Ga<sub>4</sub>NPAs<sub>2</sub> (space group P-42m, no. 111) by DFT-LDA → formation energy -0.28 eV atom⁻¹
BiZnO<sub>2</sub>I (space group I4mm, no. 107) by DFT (PBEsol) → electron effective mass m* 0.24 m_0
2H-carborundum (space group P6<sub>3</sub>mc, no. 186), +1.2% shear strain between [11-20] and [1-100] by GFN1-xTB (tight binding) → energy relative to the unstrained structure 0.698 meV per atom, τ<sub>shear</sub> 1.651 GPa
Al<sub>2</sub>PSb (space group Pmc2<sub>1</sub>, no. 26), +1.2% uniaxial strain along [001] by DFT (PBEsol) (remark: without LO-TO splitting) → top zone-centre optical mode 413 1/cm